| Compound | Symmetry | Functional | Exciton binding energy in the hydrogenic Wannier model [eV] | Effective Bohr radius of the Mott-Wannier exciton [Å] |
|---|---|---|---|---|
| orthorhombic Lu3O4I | Cmcm, orthorhombic | the Wannier-Mott model (on r2SCAN's masses and permittivity) | 0.248 | 6.7 |
| TlBa2TaO6 | R-3 | the Wannier-Mott model (on r2SCAN's masses and permittivity) | 0.192 | 7.7 |